Computed values

PtV₄ (#69), at p = 12 GPa by GGA-PBEsol → elastic Debye temperature 356.0 K
Co5Ti6 (Immm), on the lattice of Co5Al6 by r²SCAN → elastic Debye temperature 402.3 K
Al₄AsNP₂ (#25) by SevenNet-l3i5 (machine-learned potential) → elastic Debye temperature 467.3 K
GdInS₂ (#166) by r²SCAN → elastic Debye temperature 240.7 K
Ag₂CuNiSn₄ (#12) by GGA-PBEsol → elastic Debye temperature 250.8 K
O₃PbZn₂ (#71), in the BaZn₂O₃ lattice by optB88-vdW → elastic Debye temperature 305.3 K
AuBi₂Pd (#164), at p = 2 GPa by WC → elastic Debye temperature 160.9 K
AlPd₃ (#139) by PET-MAD-S 1.6 (machine-learned potential) → elastic Debye temperature 320.0 K